Calculated properties

| compound | case | theory | remark | lower bound on log10 of the ratio of the uptake rate on bare Si to that on Si₃N₄ at 600 °C | upper bound of log₁₀ of the uptake rate on bare silicon relative to Si₃N₄ at 600 °C |
|---|---|---|---|---|---|
| bare Si(100), with buckled dimers (p(2×2)) versus amorphous Si3N4 with 4.3 NH2 and 4.3 NH per nm² | initial uptake of methylsilane with no inhibitor, precursor at 10 Pa | transition-state theory on optB88-vdW//r2SCAN+rVV10 (no better than guessing on published processes) | r2SCAN+rVV10 missed its lab check on sticking probabilities; first steps on ideal surfaces, not a film's selectivity; one patch of a glass that a learned potential made; the limits are for a further step that takes 1 s or no time; the slab has a lower form; this approach missed its lab check on selectivity; uptake on bare Si may be too low | 7.1 | 8.3 |